Simulation summary

r2SCAN meta-GGA run on GaAs (gallium arsenide), O-for-As substitution (O_As) finished: shortest O–Ga separation, defect charge +1 = 2.03 Å, Δr(O) from the lattice site, q = +1 = 0.47 Å, shortest O–Ga separation, defect charge 0 = 2.05 Å, Δr(O) from the lattice site, q = 0 = 0.33 Å, shortest O–Ga separation, defect charge -1 = 1.97 Å, Δr(O) from the lattice site, q = -1 = 0.81 Å